DFT results

At the HISS + transition-state theory with a kT/h prefactor level, an N dangling bond (backed by three Ga) near the interface of Si3N4 on the polar faces of GaN (0.8 Å into the GaN from interface 2, the N face, (000-1), of GaN against Si3N4, total charge 0, reaction: N-H → bare N + H on a nearby anion) (remark: one path at one site in one model; not checked against measurements) shows an order of magnitude, log10(k/s⁻¹), of the forward rate with zero-point vibrational energy correction at 125 °C of 2.2, an order of magnitude, log10(k/s⁻¹), of the forward rate with zero-point vibrational energy correction at 400 °C of 6.8, a common logarithm of the zero-point-corrected back-reaction rate in s⁻¹ at 125 °C of 4.0 and a common logarithm of the zero-point-corrected back-reaction rate in s⁻¹ at 400 °C of 7.9.
According to HISS + transition-state theory with a kT/h prefactor, regular Ge-Ge bonding site near the interface of Ge(001) with GeO2 (1.1 Å into the Ge from interface 1, total charge 0, reaction: Ge-Ge + HF → Ge-F + H-Ge) (remark: one path at one site in one model; not checked against measurements) has an order of magnitude, log10(k/s⁻¹), of the forward rate with zero-point vibrational energy correction at 125 °C of -20.3, an order of magnitude, log10(k/s⁻¹), of the forward rate with zero-point vibrational energy correction at 400 °C of -6.5, a common logarithm of the zero-point-corrected back-reaction rate in s⁻¹ at 125 °C of -3.8 and a common logarithm of the zero-point-corrected back-reaction rate in s⁻¹ at 400 °C of 3.3.
According to HSE06 + transition-state theory with a kT/h prefactor, a Si dangling bond (backed by three Si, a model of the Pb1 centre) near the interface of Si4O5N2 on a Si(001) substrate (1.0 Å into the Si from interface 2, total charge -1, reaction: Si-H → bare Si + H in a nearby bond) (remark: one path at one site in one model; a carrier stays in the bands, so the reacting atoms have another charge; this method missed its lab check) has an order of magnitude, log10(k/s⁻¹), of the forward rate with zero-point vibrational energy correction at 125 °C of -17.7 and an order of magnitude, log10(k/s⁻¹), of the forward rate with zero-point vibrational energy correction at 400 °C of -5.0.
At the HSE06 + transition-state theory with a kT/h prefactor level, a Si dangling bond (backed by three Si, a centre of the Pb family) near the interface of SiO2 on pseudomorphic Si0.75Ge0.25(110) with the in-plane lattice constant of Si (0.9 Å into the Si0.75Ge0.25 from interface 1, total charge 0, reaction: Si• + HF → Si-F + H) (remark: one path at one site in one model; the released atom ends up bonded, not free; not checked against measurements) shows an order of magnitude, log10(k/s⁻¹), of the forward rate with zero-point vibrational energy correction at 125 °C of 2.5, an order of magnitude, log10(k/s⁻¹), of the forward rate with zero-point vibrational energy correction at 400 °C of 7.0, a common logarithm of the zero-point-corrected back-reaction rate in s⁻¹ at 125 °C of -0.5 and a common logarithm of the zero-point-corrected back-reaction rate in s⁻¹ at 400 °C of 5.2.